Calculated properties

La–Hg pair (neutral atoms, isolated), lowest electronic state identified by scalar-relativistic r2SCAN => energy separation of the two lowest-lying electronic configurations found at an internuclear distance of 0.6 Å 0.16 eV, energy separation of the two lowest-lying electronic configurations found at an internuclear distance of 0.7 Å 0.42 eV, energy separation of the two lowest-lying electronic configurations found at an internuclear distance of 0.8 Å 0.03 eV, energy separation of the two lowest-lying electronic configurations found at an internuclear distance of 0.9 Å 0.07 eV, energy separation of the two lowest-lying electronic configurations found at an internuclear distance of 1 Å 0.26 eV, energy separation of the two lowest-lying electronic configurations found at an internuclear distance of 1.1 Å 0.18 eV
an isolated pair of neutral B and Os atoms, lowest electronic state found by scalar-relativistic r2SCAN => energy separation of the two lowest-lying electronic configurations found at an internuclear distance of 0.2 Å 0.78 eV, energy separation of the two lowest-lying electronic configurations found at an internuclear distance of 0.25 Å 0.87 eV, energy separation of the two lowest-lying electronic configurations found at an internuclear distance of 1 Å 0.30 eV, energy separation of the two lowest-lying electronic configurations found at an internuclear distance of 1.2 Å 0.74 eV, energy separation of the two lowest-lying electronic configurations found at an internuclear distance of 1.3 Å 0.38 eV, energy separation of the two lowest-lying electronic configurations found at an internuclear distance of 1.4 Å 0.10 eV
He–Zr pair (neutral atoms, isolated), lowest electronic state identified by scalar-relativistic r2SCAN => energy separation of the two lowest-lying electronic configurations found at an internuclear distance of 2.4 Å 0.21 eV
Ta–Ir pair (neutral atoms, isolated), lowest electronic state identified by scalar-relativistic r2SCAN => energy separation of the two lowest-lying electronic configurations found at an internuclear distance of 1.8 Å 0.05 eV, energy separation of the two lowest-lying electronic configurations found at an internuclear distance of 2 Å 0.08 eV
an isolated pair of neutral Ge and Ir atoms, lowest electronic state found by scalar-relativistic r2SCAN => energy separation of the two lowest-lying electronic configurations found at an internuclear distance of 0.35 Å 0.35 eV, energy separation of the two lowest-lying electronic configurations found at an internuclear distance of 0.45 Å 0.70 eV, energy separation of the two lowest-lying electronic configurations found at an internuclear distance of 0.5 Å 0.94 eV, energy separation of the two lowest-lying electronic configurations found at an internuclear distance of 1.1 Å 0.43 eV, energy separation of the two lowest-lying electronic configurations found at an internuclear distance of 1.5 Å 0.80 eV, energy separation of the two lowest-lying electronic configurations found at an internuclear distance of 1.6 Å 0.29 eV
Zn–Ba pair (neutral atoms, isolated), lowest electronic state identified by scalar-relativistic r2SCAN => energy separation of the two lowest-lying electronic configurations found at an internuclear distance of 2.6 Å 0.08 eV, energy separation of the two lowest-lying electronic configurations found at an internuclear distance of 2.8 Å 0.31 eV, energy separation of the two lowest-lying electronic configurations found at an internuclear distance of 3 Å 0.20 eV, energy separation of the two lowest-lying electronic configurations found at an internuclear distance of 3.25 Å 0.01 eV
Co–Pt pair (neutral atoms, isolated), lowest electronic state identified by scalar-relativistic r2SCAN => energy separation of the two lowest-lying electronic configurations found at an internuclear distance of 1.5 Å 0.99 eV, energy separation of the two lowest-lying electronic configurations found at an internuclear distance of 1.6 Å 0.43 eV, energy separation of the two lowest-lying electronic configurations found at an internuclear distance of 1.8 Å 0.02 eV, energy separation of the two lowest-lying electronic configurations found at an internuclear distance of 2 Å 0.05 eV
an isolated pair of neutral Ar and Re atoms, lowest electronic state found by scalar-relativistic r2SCAN => energy separation of the two lowest-lying electronic configurations found at an internuclear distance of 1.2 Å 0.14 eV, energy separation of the two lowest-lying electronic configurations found at an internuclear distance of 1.3 Å 0.47 eV, energy separation of the two lowest-lying electronic configurations found at an internuclear distance of 1.4 Å 0.53 eV, energy separation of the two lowest-lying electronic configurations found at an internuclear distance of 1.5 Å 0.58 eV, energy separation of the two lowest-lying electronic configurations found at an internuclear distance of 1.6 Å 0.49 eV, energy separation of the two lowest-lying electronic configurations found at an internuclear distance of 1.8 Å 0.08 eV